First-principles data

Crystal; Space group; Method; Shear modulus [GPa]; Young's modulus [GPa]; Poisson ratio; Density [g/cm³]; Hydrostatic bulk modulus [GPa]; Universal anisotropy index
HfNb₄Ir₅; P4/mmm; DFT (r2SCAN); 100; 267; 0.33; 15.6; 263; 0.62